Calculated properties

Experimentally, unstrained MnTe (NiAs type, P63/mmc) has an ordered moment of 5 μB (for Mn).
Q: What does LAK give for wurtzite MnTe (P6₃mc, no. 186) ((10-10)-plane biaxial strain: -1%) (remark: not the ground state)?
A: The largest spin moment on one atom is 4.445 μB.

Task: estimate the HSE06 result for rhombohedral RbTmSe₂ (rubidium thulium selenide) (R-3m, no. 166).
Answer: largest spin moment on one atom 1.955 μB

Task: estimate the PBEsol result for monoclinic MgMn₃SeSTe₂ (Cm, no. 8).
Answer: largest spin moment on one atom 4.301 μB

Task: estimate the PBEsol+SOC result for Ag2Cr3TaS8 (R-3m) (spins up-up-down).
Answer: largest spin moment on one atom 2.724 μB, largest orbital moment on one atom, in size 0.031 μB and energy relative to the parallel start 23.94 meV per Cr atom

Q: What does HISS give for orthorhombic FePd₄Au intermetallic (Pmmm, no. 47) (parallel spins)?
A: The largest spin moment on one atom is 3.603 μB.

Q: What does HSE06 give for Gd2CuO4 (I4/mmm) (-1.6% uniaxial strain along [100])?
A: The largest spin moment on one atom is 6.841 μB.

When unstrained Rb2FeF5 (Pnma) is measured, the ordered moment is 3.5 μB (for Fe, 0 K, neutron diffraction).
Task: estimate the r²SCAN result for Rb2FeF5 (P4/mmm) (-3% uniaxial strain along [001]).
Answer: largest spin moment on one atom 4.213 μB, energy relative to the unstrained cell 5.826 meV/atom and uniaxial stress, positive in tension -3.227 GPa

Q: What does HSE06 give for MnTcF6 (Fm-3m) (spins ferromagnetic)?
A: The largest spin moment on one atom is 4.634 μB.

Q: What does HSE06 give for tetragonal Mg₅FeNi₂O₈ (magnesium iron nickel oxide) (P4/mmm, no. 123) (remark: not the ground state)?
A: The largest spin moment on one atom is 3.584 μB.

Task: estimate the HSE06 result for cubic LaSm₃N₄ (lanthanum samarium nitride) (Pm-3m, no. 221) (-2.4% [110] uniaxial strain).
Answer: largest spin moment on one atom 4.966 μB

Q: What does HISS give for orthorhombic SrLaVO₄ (strontium lanthanum vanadium oxide) (Cmcm, no. 63)?
A: The largest spin moment on one atom is 1.595 μB.

Q: What does r²SCAN give for tetragonal NaMoIn₂F₆ (sodium molybdenum indium fluoride) (I4/mmm, no. 139)?
A: The largest spin moment on one atom is 2.559 μB.

Task: estimate the PBEsol result for orthorhombic FeCo₆Ni₂ intermetallic (Immm, no. 71).
Answer: largest spin moment on one atom 2.422 μB

Task: estimate the sX-LDA result for hexagonal V₂MoSe₆ (vanadium molybdenum selenide) (P-6m2, no. 187).
Answer: largest spin moment on one atom 1.929 μB

Task: estimate the BEEF-vdW result for alpha-O (C2/m, no. 12) (+2% [010] uniaxial strain, lateral dimensions fixed).
Answer: largest spin moment on one atom 0.821 μB

Task: estimate the r²SCAN result for monoclinic Sr₂FeCuO₄ (strontium iron copper oxide) (C2/m, no. 12).
Answer: largest spin moment on one atom 2.572 μB